DFT results

When the band of the Si-H stretch of SiH bonded to three Si (one mode per cell) at the reacting site before the step BH3(g) + H* → BH2* + H2(g) (at a surface Ge atom next to Si) on H:Si(001)-2×1 (supercell cross-section 2.4 nm²) is calculated with r2SCAN+rVV10, the vibrational frequency in the harmonic approximation is 2157 cm-1, the Morse estimate of the anharmonic vibrational wave number is 2076 cm-1 and the ν̃_harm with H replaced by ²H is 1552 cm-1.
We ran r2SCAN+rVV10 on a gain peak (mostly the O-H stretch of hydrogen-bonded OH bonded to Si; the lower in wavenumber of 2 such) in the infrared difference spectrum (after less before, reacting groups only, field normal to the surface, 20 cm-1 line width) of the step O-H* + Hf(MeCp)2Me(OMe) → O-Hf(MeCp)2(OMe)* + CH4 on (101) surface of α-cristobalite SiO2 with 4.9 Q³ silanols/nm² (supercell cross-section 1.6 nm²) (remark: such values missed their lab check in r2SCAN+rVV10; the product may have lower forms) and found that its vibrational frequency in the harmonic approximation is 3461 cm-1.
We ran HSE06 at r2SCAN's lattice on O_i in rutile SnO2 (charge +1, C1 but nearly C2 symmetry, local vibrational mode: the 2nd highest of 2, in a phonon gap) (remark: its lab check passed, but had no case like this) and found that its vibrational frequency in the harmonic approximation is 422 cm-1.
When C on Si's site next to interstitial H in β-Si3N4 [P63/m] (charge -1, Cs symmetry, local vibrational mode: the 4th highest of 4 found about its light atoms, in a phonon gap) is calculated with r2SCAN (remark: its lab check passed, but had no case like this; the defect has a further local mode, which wasn't calculated; may lie within the host's longitudinal optical band), the vibrational frequency in the harmonic approximation is 755 cm-1.
We ran r2SCAN+rVV10 on the band of the Hf-Cl stretch of Cl bonded to Hf and Ru (2 modes per cell) at the reacting site after the step HfCl4 → HfCl3* + Cl* on Ru(0001) with no preadsorbed species (supercell cross-section 1.0 nm²) (remark: such values missed their lab check in r2SCAN+rVV10; the product may have lower forms) and found that its intensity-weighted mean harmonic frequency is 312 cm-1.
When a gain peak (mostly the antisymmetric deformation of CH3 bonded to Si) in the infrared difference spectrum (after less before, reacting groups only, field normal to the surface, 20 cm-1 line width) of the step O-H* + SiMe3(NMe2) → O-SiMe3* + HNMe2 on amorphous Al2O3 surface model (OH coverage = 7.2 nm⁻²) (supercell cross-section 1.1 nm²) is calculated with r2SCAN+rVV10 (remark: such values missed their lab check in r2SCAN+rVV10; one small patch, and a learned potential made the glass; the product may have lower forms), the vibrational frequency in the harmonic approximation is 1448 cm-1.
We ran PBEsol at r2SCAN's lattice on P_Si-C_Si in 4H-SiC (4H polytype, charge +1, C1 symmetry, local vibrational mode: the 3rd highest of 7, mostly of atoms other than the defect's C and P, in a phonon gap) (remark: its lab check passed, but had no case like this) and found that its vibrational frequency in the harmonic approximation is 699 cm-1.
When the band of the Hf-O stretch of OH bonded to Hf (one mode per cell) at the reacting site before the step (O)2HfCl2* + H2O → (O)2HfCl(OH)* + HCl (earlier: HfCl4 binds at O-H and loses Cl as HCl, then the grafted group loses Cl as HCl to another O-H) on (-111) facet of monoclinic HfO2 hydroxylated to 2.3 terminal and 2.3 bridging OH sites per nm² (supercell cross-section 1.3 nm²) is calculated with PBEsol (remark: such values missed their lab check in r2SCAN+rVV10), the vibrational frequency in the harmonic approximation is 556 cm-1.
We ran ωB97X-D3(BJ) on gaseous Al(OH) (name: hydroxoaluminium) and found that its vibrational wavenumber in the harmonic approximation (mode 1 out of 4, lowest first) is 84 cm-1, its vibrational wavenumber in the harmonic approximation (mode 2 out of 4, lowest first) is 89 cm-1, its vibrational wavenumber in the harmonic approximation (mode 3 out of 4, lowest first) is 849 cm-1 and its vibrational wavenumber in the harmonic approximation (mode 4 out of 4, lowest first) is 4042 cm-1.
We ran rev-vdW-DF2 on the band of the rock of CH3 bonded to Si (mixed with the rock of CH3 bonded to Al and Si; the 2nd highest in wavenumber of 3 such; 2 modes per cell) at the reacting site after the step SiMe3(NMe2) → SiMe3* + NMe2* on bare AlN(10-10) (0.9 nm² cell) (remark: the product may have lower forms) and found that its intensity-weighted mean harmonic frequency is 809 cm-1.
When Sn_Ge-B_Ge in diamond-cubic Ge (at the measured lattice, charge -1, C3v symmetry, local vibrational mode: the highest of 2, 2-fold degenerate) is calculated with HSE06, the harmonic mode frequency ω (64-site supercell, Brillouin zone sampled at one point) is 585 cm-1.
We ran RPBE at r2SCAN's lattice on P on Si's site next to a vacancy of Zr in ZrSiO4 [I41/amd] (charge -3, C2v symmetry, local vibrational mode: the highest of 2) (remark: its lab check passed, but had no case like this) and found that its vibrational frequency in the harmonic approximation is 1176 cm-1.